rev-vdW-DF2 gives Rh(CH2CHCH2)2* + O* -> Rh(CH2CHCH2)(CH2CHCH)* + OH* on Rh (111) (remark: this method missed its lab check) an activation energy E_a (reference: reactants adsorbed separately) of 1.46 eV. rev-vdW-DF2 gives CHCHCHCHC* + O* -> CCHCHCHC* + OH* on Ru (10-15) (remark: this method missed its lab check) an activation energy E_a (reference: reactants adsorbed separately) of 1.43 eV. optB88-vdW//rev-vdW-DF2 predicts that the reaction step from MoF6* and SiH3* to MoF5* and SiH3F* on the Mo(110) facet (remark: the same calculation in rev-vdW-DF2 missed its lab check; an adsorbed state has a lower form, perhaps behind a barrier; only an estimate, as no saddle converged) has an activation energy E_a (reference: reactants adsorbed separately) of 1.23 eV. rev-vdW-DF2 gives the reaction Si3H8* + Cl* → SiH3SiH2SiH2* + HCl* on Si-terminated Mo3Si(110) (remark: this method missed its lab check) an activation energy E_a (reference: reactants adsorbed separately) of 1.14 eV. optB88-vdW//rev-vdW-DF2 gives the reaction step from Zn(C2H5)2F* and WF5* to W(C2H5)F5* and Zn(C2H5)F* on the W(110) facet (remark: the same calculation in rev-vdW-DF2 missed its lab check; an adsorbate has partly split; a reactant or product has no intact minimum; further bonds break past the saddle) an activation energy E_a (reference: reactants adsorbed separately) of 0.99 eV. rev-vdW-DF2 gives the reaction Ir(EtCp)* + O* → Ir(cyclo[C(CHCH3)CHCHCHCH])* + OH* on Ir(211) (remark: this method missed its lab check) an activation energy E_a (reference: reactants adsorbed separately) of 1.23 eV. RPBE//rev-vdW-DF2 predicts that the reaction Ti(CH3)* + H* → Ti* + CH4* on Al-terminated γ-TiAl(110) (remark: may include the slab's own magnetism; the saddle is only one stage's, and another may be higher; DFT didn't follow the whole path) has an activation energy E_a (reference: reactants adsorbed separately) of 0.72 eV. r2SCAN+rVV10//rev-vdW-DF2 gives the reaction CH3N(CH3)CH2C(CH3)(O)O* + O* → CH3N(CH3)CHC(CH3)(O)O* + OH* on Cu(111) (remark: the same calculation in rev-vdW-DF2 missed its lab check) an activation energy E_a (reference: reactants adsorbed separately) of 1.32 eV.